Simulation summary

Crystal  Symmetry  Case  Theory  Remark  Result  experiment
FeIrPt6  I4/mmm  -  WC  -  electronic density of states near the Fermi level (within about 0.2 eV) 0.893 states/eV per atom; DOS spin polarization near E_F 9.68 %; maximum site-projected spin moment 3.158 μB  -
Co2Au2In3Sn  Pmm2  -  PBEsol  -  electronic density of states near the Fermi level (within about 0.2 eV) 0.749 states/eV per atom; DOS spin polarization near E_F -36.74 %; maximum site-projected spin moment 0.921 μB  -
FeCo4Zn5  No. 123  -  r2SCAN+rVV10  -  electronic density of states near the Fermi level (within about 0.2 eV) 0.669 states/eV per atom; DOS spin polarization near E_F -56.70 %; maximum site-projected spin moment 2.674 μB  -
LaW2SiGeC  No. 99  -  HISS  -  electronic density of states near the Fermi level (within about 0.2 eV) 0.242 states/eV per atom  -
Co3Pd5  No. 123  -1.5% biaxial strain in the (001) plane  TM  -  electronic density of states near the Fermi level (within about 0.2 eV) 0.827 states/eV per atom; DOS spin polarization near E_F -59.84 %; maximum site-projected spin moment 2.029 μB  -
Nd2MnReGa2  No. 115  -  r2SCAN  -  electronic density of states near the Fermi level (within about 0.2 eV) 1.857 states/eV per atom; DOS spin polarization near E_F 53.24 %; maximum site-projected spin moment 3.456 μB  -
Ir4BSi  No. 12  -  HSE06  -  electronic density of states near the Fermi level (within about 0.2 eV) 0.358 states/eV per atom  -
Cu4Ge  No. 125  -  optB88-vdW  doubtful  electronic density of states near the Fermi level (within about 0.2 eV) 0.243 states/eV per atom  -
Nb2Mo2AgCu3  No. 99  -0.8% biaxial strain in the (001) plane  r2SCAN  -  electronic density of states near the Fermi level (within about 0.2 eV) 0.778 states/eV per atom; strain-induced change in total energy 2.190 meV atom⁻¹; avg. in-plane stress (+ = tension) -2.388 GPa  -
ScFeC2  No. 38  -0.8% biaxial strain in the (001) plane  PBEsol  -  electronic density of states near the Fermi level (within about 0.2 eV) 0.551 states/eV per atom; average electron speed at the Fermi level 2.296 10⁵ m/s; DOS spin polarization near E_F -26.17 %; maximum site-projected spin moment 0.788 μB; magneto-crystalline anisotropy energy per atom (positive values indicate an easy axis) 0.002 meV atom⁻¹; uniaxial magnetocrystalline anisotropy constant K_u (positive for easy axis) 0.030 MJ/m³  -
Ta2CoCu  I4/mmm  -  r2SCAN  -  electronic density of states near the Fermi level (within about 0.2 eV) 0.814 states/eV per atom; Voigt–Reuss–Hill shear modulus 56.87 GPa; modulus of elasticity (Hill average) 156.3 GPa; single-crystal elastic constant C11 235.3 GPa; single-crystal elastic constant C12 213.0 GPa; single-crystal elastic constant C13 172.0 GPa  -
AgCuCl6  No. 148  at 4.5 GPa  GFN1-xTB (tight binding)  -  electronic density of states near the Fermi level (within about 0.2 eV) 0.660 states/eV per atom  -
Nb3Mo5  Imm2  -  r2SCAN  -  electronic density of states near the Fermi level (within about 0.2 eV) 0.489 states/eV per atom  -
PtInGa  No. 129  -  vdW-DF-cx  -  electronic density of states near the Fermi level (within about 0.2 eV) 0.407 states/eV per atom  -
Ca2Au5Al2  P4/mmm  +0.5% biaxial strain in the (100) plane  PBEsol  doubtful  electronic density of states near the Fermi level (within about 0.2 eV) 0.416 states/eV per atom  -
Pt2Pd3Si4  No. 156  at 2.5 GPa  HISS  -  electronic density of states near the Fermi level (within about 0.2 eV) 0.242 states/eV per atom  -
Mn2B  No. 140  -1.5% biaxial strain in the (001) plane  r2SCAN  -  electronic density of states near the Fermi level (within about 0.2 eV) 0.828 states/eV per atom; strain-induced change in total energy 7.837 meV atom⁻¹; avg. in-plane stress (+ = tension) -9.548 GPa  -
YNiIn  No. 12  -  r2SCAN  -  electronic density of states near the Fermi level (within about 0.2 eV) 0.608 states/eV per atom; Voigt–Reuss–Hill shear modulus 36.03 GPa; modulus of elasticity (Hill average) 94.16 GPa; Poisson's ratio ν_H in the Hill approximation 0.306; polycrystalline P-wave velocity 4.290 km/s; transverse sound velocity v_t of the polycrystalline aggregate 2.266 km/s  -
Pb5Bi2O2  No. 123  on the lattice of Ba5Bi2O2  r2SCAN  doubtful  electronic density of states near the Fermi level (within about 0.2 eV) 0.113 states/eV per atom  -
Zr4MnCu  No. 123  -  r2SCAN  -  electronic density of states near the Fermi level (within about 0.2 eV) 0.962 states/eV per atom  -
MnNi3Co  No. 107  -  r2SCAN  -  electronic density of states near the Fermi level (within about 0.2 eV) 0.642 states/eV per atom; DOS spin polarization near E_F -55.50 %; maximum site-projected spin moment 3.730 μB  -
TiB  No. 62  -  PBEsol  -  electronic density of states near the Fermi level (within about 0.2 eV) 0.498 states/eV per atom; Voigt–Reuss–Hill shear modulus 200.4 GPa; modulus of elasticity (Hill average) 460.8 GPa; Poisson's ratio ν_H in the Hill approximation 0.150; polycrystalline P-wave velocity 10.19 km/s; transverse sound velocity v_t of the polycrystalline aggregate 6.539 km/s  Young's modulus 467 GPa (whisker)
Zr3Ir2Cu  No. 123  -  WC  -  electronic density of states near the Fermi level (within about 0.2 eV) 0.704 states/eV per atom  -
Cs2NaVI6  P-3m1  -  r2SCAN  doubtful: the run may have ended in a false, metastable or unconverged electronic or spin state  electronic density of states near the Fermi level (within about 0.2 eV) 0.545 states/eV per atom; DOS spin polarization near E_F 99.96 %  -
Zr2MoAu  No. 123  -  HSE06  -  electronic density of states near the Fermi level (within about 0.2 eV) 0.524 states/eV per atom; average electron speed at the Fermi level 5.714 10⁵ m/s  -
Fe2PtPd3Rh2  Pmmm  -  r2SCAN  -  electronic density of states near the Fermi level (within about 0.2 eV) 0.621 states/eV per atom; DOS spin polarization near E_F 7.06 %; maximum site-projected spin moment 3.421 μB  -
ScZrSnN  No. 187  -  PBEsol  -  electronic density of states near the Fermi level (within about 0.2 eV) 0.356 states/eV per atom  -
MoNi3  No. 59  +1.2% biaxial strain in the (010) plane  r2SCAN  -  electronic density of states near the Fermi level (within about 0.2 eV) 0.703 states/eV per atom; strain-induced change in total energy 4.701 meV atom⁻¹; avg. in-plane stress (+ = tension) 5.434 GPa  -
Ni2AuZn  No. 123  at 7.5 GPa  MVS  -  electronic density of states near the Fermi level (within about 0.2 eV) 0.802 states/eV per atom; average electron speed at the Fermi level 3.034 10⁵ m/s; DOS spin polarization near E_F -74.05 %; maximum site-projected spin moment 0.371 μB  -
Ta8Hg  No. 139  -  PBEsol  -  electronic density of states near the Fermi level (within about 0.2 eV) 0.822 states/eV per atom  -
SrCoCdGa2  No. 123  on the lattice of SrCoZnGa2  TM  -  electronic density of states near the Fermi level (within about 0.2 eV) 0.693 states/eV per atom; DOS spin polarization near E_F -2.22 %; maximum site-projected spin moment 0.138 μB  -
Hf4Ga3Al  Pmm2  -  MS-B86bl  -  electronic density of states near the Fermi level (within about 0.2 eV) 0.547 states/eV per atom  -